At the GGA-PBEsol level, the band of the rock of CH3 bonded to N (the higher in wavenumber of 2 such; one mode per cell) at the reacting site after the step O-HfCl3* + Me2NNH2 → O-HfCl2(NHNMe2)* + HCl (earlier: HfCl4 binds at O-H and loses Cl as HCl) on α-cristobalite SiO₂(101) surface with 4.9 single silanol groups per nm² (cell area 1.6 nm²) (remark: not checked against measurements; the product may have lower forms) shows an infrared intensity (per cell, field normal to the surface) of 2.6 km/mol.